Q: What does BEEF-vdW give for Ta₄N₅ (space group I4/m) (compare: mixture)?
A: The formation energy in BEEF-vdW is -0.998 eV per atom, the spread of the formation energy over BEEF-vdW's ensemble is 0.218 eV per atom, the spread of the energy above the mixture of its competing phases is 34 meV per atom and the share of the ensemble in which it lies below the mixture of its competing phases is 12 %.

Q: What does r²SCAN+rVV10 give for Ca2PtAuAs2 (space group P-6m2)?
A: The volume is 21.7 Å³ per atom.

Task: estimate the a learned potential, on a structure that the potential relaxed and DFT didn't result for PtGeS₃ (space group Pmma).
Answer: volume by a learned potential, on a structure that it relaxed and DFT didn't 20.89 Å³ per atom, formation energy by a learned potential, on a structure that it relaxed and DFT didn't -0.427 eV per atom and energy above rivals by a learned potential, on a structure that it relaxed and DFT didn't 52 meV per atom

Q: What does G0W0 from r²SCAN give for GeH₂·NH₃·H₂O (space group P2₁)?
A: The computed excess of the least direct gap over the band gap by G0W0, before the exciton is 0.02 eV.

Q: What does r²SCAN, for the best-conducting or the mean polarisation give for HgLi₂ (space group P6/mmm)?
A: The energy of the lowest plasmon for the best-conducting or the mean polarisation is 10.07 eV.

Q: What does r²SCAN, of the electrons alone, at long wavelengths give for antiperovskite Li3OBr (space group Pm-3m)?
A: The refractive index is 1.831 and the birefringence is 0.000.

Task: estimate the HSE06 result for ZnSrO₂ (space group I-42d).
Answer: formation energy -2.06 eV per atom

Q: What does r²SCAN+rVV10 give for NaLi2NiGe3 (space group Cmcm)?
A: The formation energy is -0.24 eV per atom.